Task: estimate the r2SCAN result for Nb7Ni3O20 (Cmmm).
Answer: ΔH_f -2.5 eV/atom

Q: What does r2SCAN+rVV10 give for a (110)-oriented La3CSb surface (Pm-3m)?
A: The γ_surf is 0.9 J/m².

Q: What does r2SCAN give for a dilute O solute in VMoC (Pna21)?
A: The E_sol(O_C) is -2.00 eV, the ΔH_sol(O on C site) at saturation is 1.83 eV and the ΔV per O-for-C substitution is -0.5 Å^3.

Task: estimate the the study of doping limits (r2SCAN, against HSE06's band edges) result for PtMg2O4 (Imma).
Answer: lowest Fermi level attainable by p-type doping, referenced to the VBM 0.35 eV, upper limit of the Fermi level under n-type doping, measured down from the CBM 0.90 eV and lower of the two doping limits, each measured into the gap from its band edge 0.35 eV

Task: estimate the r2SCAN result for Mn4SiB4 (Immm).
Answer: ΔH_f -0.3 eV/atom

Task: estimate the HSE06 result for ZrPbO4 (Cmmm).
Answer: calculated band gap 2.5 eV

Task: estimate the r2SCAN result for Hf2YKTe2O12 (P-3).
Answer: ΔH_f -2.5 eV/atom

Q: What does HSE06 give for Ta6LaSr8O24 (P1)?
A: The atomic volume is 15 Å^3/atom.

Q: What does RPBE give for a (107)-oriented Ni4Nd3As4 surface (Immm)?
A: The energy of adsorption of COOH (GGA-RPBE) is -1.53 eV, the energy of adsorption of HCOO (GGA-RPBE) is -2.36 eV and the RPBE adsorption energy difference (COOH minus HCOO) is 0.83 eV.

Task: estimate the r2SCAN+rVV10 result for cadmium selenide (Fm-3m).
Answer: mass per unit volume 7.03 g/cm3, ΔE vs. competing phases 59 meV/atom and crystal binding energy relative to isolated atoms 2.68 eV/atom
Measurements on CdSe (P63mc) find a cohesive energy of 484 kJ/mol, or 2.51 eV per atom (heats of formation). Measurements on CdSe (hexagonal, class 6mm, P63mc) find a density of 5.68 g/cm³.

Task: estimate the r2SCAN result for strontium orthovanadate (R-3).
Answer: ΔH_f -3.1 eV/atom

Q: What does r2SCAN give for a (331)-oriented gadolinium oxyhydride surface (F-43m)?
A: The γ_surf is 1.0 J/m².

Q: What does r2SCAN+rVV10 give for Ge3MoTe3O2F16 (C2)?
A: The atomic volume is 15 Å^3/atom.

Task: estimate the r2SCAN+rVV10 result for Cd4SiS4Cl4 (F-43m).
Answer: hydrogenic donor ionization energy E_D 30.6 meV, a_B* of a hydrogen-like donor 22.3 Å and total (electronic + ionic) dielectric constant ε_0 for screening of a point charge 10.5

Task: estimate the r2SCAN result for NdAl3C3 (P63/mmc).
Answer: bulk modulus B_0 159 GPa

Task: estimate the r2SCAN+rVV10 result for CuBiI4 (P4122).
Answer: ΔH_f -0.4 eV/atom

Q: What does r2SCAN give for IrRh5Co6Ta4 (I-4m2)?
A: The atomic volume is 13 Å^3/atom.

Q: What does r2SCAN give for calcium scandate (Cmcm)?
A: The magnetic moment per atom is 0.0 μB per atom.

Q: What does HSE06 give for Cu3Ta4O12 (Immm)?
A: The magnetic moment per atom is 0.1 μB per atom.

Task: estimate the r2SCAN+rVV10 result for CsGaSe2O8 (P-3).
Answer: calculated band gap 4.0 eV

Task: estimate the RPBE result for a (20-1)-oriented Bi4Sb3Te surface (Pm).
Answer: γ_surf 0.1 J/m²

Q: What does HSE06 give for Zn3(BO3)2 (Pnnm)?
A: The calculated E_g (direct) is 4.72 eV, the mass per unit volume is 4.96 g/cm3 and the ΔE vs. competing phases is 76 meV/atom.

Q: What does r2SCAN give for Bi2O3 (Pa-3)?
A: The magnetic moment per atom is 0.0 μB per atom.

Q: What does r2SCAN give for Cs5Rb10Cu15SbO4(AsO4)9 (Cm)?
A: The mass per unit volume is 4.42 g/cm3, the ΔE vs. competing phases is 40 meV/atom and the crystal binding energy relative to isolated atoms is 4.02 eV/atom.

Q: What does r2SCAN give for BiCe11O24 (P2/m)?
A: The mass per unit volume is 7.34 g/cm3, the ΔE vs. competing phases is 23 meV/atom and the crystal binding energy relative to isolated atoms is 6.65 eV/atom.

Task: estimate the r2SCAN result for AlAu2Ru2Ti2 (I4/mmm).
Answer: atomic volume 15 Å^3/atom

Task: estimate the r2SCAN+rVV10 result for Sn3Pt2PdS3 (Pca21).
Answer: ΔH_f -0.6 eV/atom

Task: estimate the r2SCAN+rVV10 result for Cu3S8 (R-3).
Answer: magnetic moment per atom 0.0 μB per atom

Q: What does r2SCAN+rVV10 give for BeHgTe2 (I-42d)?
A: The mass per unit volume is 6.97 g/cm3, the ΔE vs. competing phases is 13 meV/atom and the crystal binding energy relative to isolated atoms is 2.71 eV/atom.

Q: What does HSE06 give for Hf2SrBaO6 (P4/mmm)?
A: The calculated E_g (direct) is 5.50 eV and the calculated electronic band gap E_g with SOC included is 5.18 eV.

Q: What does r2SCAN give for Cu at infinite dilution in Ga11Os30Hf24 (I4/m)?
A: The Cu solution enthalpy is 1.10 eV, the solution energy of Cu at the solubility limit is 1.10 eV, the V(cell with one Cu solute) − V(pristine cell) is -3.3 Å^3 and the excess of the dissolution enthalpy at saturation over its element-referenced value is 0.00 eV.

Task: estimate the r2SCAN result for the (01-15) surface of LiCuZnTe2 (R3m).
Answer: γ_surf 0.3 J/m²